{"compound": "Os2ZrAl", "space_group": "Fm-3m, #225", "system": "(210) face", "method": "r²SCAN", "surface energy σ [J m⁻²]": 2.49}
{"compound": "LiY2Rh3", "space_group": "R-3m, #166", "system": "(11-20) face", "method": "r²SCAN", "E_vac − EF [eV]": 3.68}